First-principles data

We ran DD-PBE0 on HSE06 geometries on Rh on Zr's site in monoclinic ZrO2 (P21/c) (charge +1, spin 1, about C1 symmetry, nucleus: O with 4 Zr at 2.14 to 2.29 Å, 3.71 Å from the atom with the most spin) and found that its ¹⁷O isotropic hyperfine coupling constant is -1.93 MHz, its anisotropic part b of the ¹⁷O hyperfine interaction (A∥ = a_iso + 2b) is -1.06 MHz, its ¹⁷O nuclear quadrupole coupling e²Qq/h is -0.79 MHz and its ∫(ρ↑ − ρ↓) dV over the atom's Voronoi cell is 0.012 electrons.
When Al on Hf's site next to Sn on Hf's site in monoclinic HfO2 (P21/c) (charge 0, spin 1/2, about C1 symmetry, nucleus: O with 1 Al at 1.93 Å and 2 Hf at 2.02 to 2.04 Å, 2.63 Å from the atom with the most spin) is calculated with r2SCAN on HSE06 geometries (remark: a lower, rearranged state exists; in a test radical the isotropic part was over 25% off the all-electron value), the ¹⁷O isotropic hyperfine coupling constant is -5.77 MHz and the anisotropic part b of the ¹⁷O hyperfine interaction (A∥ = a_iso + 2b) is -7.57 MHz.